CCSD(T) with measured sublimation enthalpies predicts that the reaction 1/2 [RuCl2(CO)3]2(g) → Ru(s) + Cl2(g) + 3 CO(g) has an enthalpy change of the reaction at 298 K of 4.06 eV.